Compound, Space group, System, Theory, Remark, Result
PdZr2Si2, #71, "(100) face, 7.6 Å film", HSE06, -, work function φ 3.72 eV
ScMnRuSi2, I-4m2, -, PBEsol, -, formation energy per atom -0.71 eV atom⁻¹
CuSc5Se5S3, #8, -, PBEsol, -, formation energy per atom -1.59 eV atom⁻¹
ZnAuZr2, #123, "(110) face, 8.7 Å film", MVS, -, N(E) within ~0.2 eV of EF 1.071 states/eV per atom
Ni7Mn2Y3, #12, "Re_Mn, 1 in 6", HSE06, doubtful: it includes the strain energy of another functional's geometry, substitution energy E_sub 1.18 eV
Cs2PbCl6, P-3m1, "(10-10) surface, 6.3 Å film", LDA, -, CBM depth below vacuum 4.75 eV
B2 AlY, -, "(110) face, 5.0 Å film", HSEsol, doubtful: it includes the strain energy of another functional's geometry, surface energy σ 1.23 J/m^2
In8Ag, #139, "(110) face, 13.9 Å film", HSE03, -, calculated E_gap 0.00 eV
Bi2MnMgS4Cl2, #12, "(010) face, 5.7 Å film", PBEsol, not the ground state, surface energy σ 0.63 J/m^2
CoLiNa2H6, -, "(110) film, about 7 Å thick", mTASK, -, ionization potential 4.29 eV
MoWTa4, -, "(110) film, about 9 Å thick, with Fe for the outermost W", rev-vdW-DF2, -, N(E) within ~0.2 eV of EF 0.924 states/eV per atom
Pd6SeS, #38, -, HSE06, -, N(E) within ~0.4 eV of EF 0.289 states/eV per atom
LiFeSiO4, Pc, "neutral O vacancy (site 3 of 4), 28-atom cell", HISS, -, calculated energy separation between the highest filled and lowest empty states 2.347 eV; net spin magnetization integrated over the cell 18 μ_B; highest spin moment of any atom 4.091 μ_B
Zn2Cd3S5, -, "(100) film, about 8 Å thick ({110} on the underlying cubic axes), with Te for the outermost S", sX-LDA, -, ionization potential 5.44 eV
Rh5Y2As2, #123, "Ag_Rh (14-fold site), 1 in 20", PBEsol, -, substitution energy E_sub 0.05 eV
Ni6Pt, #148, -, r2SCAN, -, net magnetic moment μ 0.71 Bohr magnetons per atom
Au4Ca5Ge, #123, "(110) face, 5.0 Å film", PBEsol, -, calculated E_gap 0.00 eV
Sn2AuLi2, #141, "(001) face, 14.7 Å film", r2SCAN+SOC, -, N(E) within ~0.2 eV of EF 0.402 states/eV per atom
Sr4SiGeF16, #12, -, MS0, doubtful: it includes the strain energy of another functional's geometry, enthalpy of mixing ΔH_mix from the C2/m end members Sr2SiF8 and Sr2GeF8 1.170 meV atom⁻¹
Mg5Ag6Al, C2/m, "neutral Mg vacancy (site 1 of 3), 24-atom cell", WC, -, N(E) within ~0.4 eV of EF 0.275 states/eV per atom
Ti4GaC2S, P-6m2, "neutral Ti vacancy (site 1 of 2), 32-atom cell, from the pure elements", r2SCAN, -, formation energy 4.74 eV
FeCsS2O8, #147, -, PBEsol, not the ground state, formation energy per atom -1.59 eV atom⁻¹
InAuHf, #139, "(110) face, 4.8 Å film", r2SCAN, -, average nearest-neighbor distance 2.765 Å; slab thickness between the outermost nuclei 2.649 Å; closest atom–atom distance 2.705 Å
SnSi7Ge8, Pmm2, "neutral Si-on-Ge antisite (site 3 of 6), 32-atom cell, from the pure elements", rev-vdW-DF2, doubtful: it includes the strain energy of another functional's geometry, formation energy -0.04 eV
Ge8SSe7, #8, "As_Se (site 1 of 5), 1 in 14", SCAN+rVV10, doubtful: it includes the strain energy of another functional's geometry, substitution energy E_sub 1.35 eV
Rb3Na6Sb2AsO12, I222, -, PBEsol+D3(BJ), -, calculated E_gap 2.78 eV
Rb2As2SSe3, #1, "Pb_As (site 1 of 2), 1 in 8", MS-PBEl, -, calculated maximum bandgap in the neighbourhood of the Fermi energy 1.365 eV; calculated energy separation between the highest filled and lowest empty states 0.558 eV
NbTiS4, #10, -, HSE06+D3(BJ), -, N(E) within ~0.4 eV of EF 0.315 states/eV per atom
Co7Ti4Ge6, #229, "Nb_Ti, 1 in 8", HSE06, -, N(E) within ~0.4 eV of EF 0.357 states/eV per atom
CuRh4Zr5, #123, "(110) face, 9.3 Å film", r2SCAN, -, N(E) within ~0.2 eV of EF 0.758 states/eV per atom
ZnCaBa, #107, "(100) face, 13.5 Å film", LDA, -, surface energy σ 0.93 J/m^2
MnTaTi, -, "(110) film, about 11 Å thick, with Fe for the outermost Mn", OFR2, -, work function φ 4.26 eV